* methylated amorphous SiO2 (a model of SiOCH), with 2.8 Si-CH3 and 1.4 OH per nm², TiI4 adsorbed, 1.45 nm² cell: ωB97M-V//r2SCAN+rVV10 (remark: not checked against measurements; one patch of a glass that a learned potential made; the slab may have a lower form) non-dissociative adsorption energy (negative if bound) -0.69 eV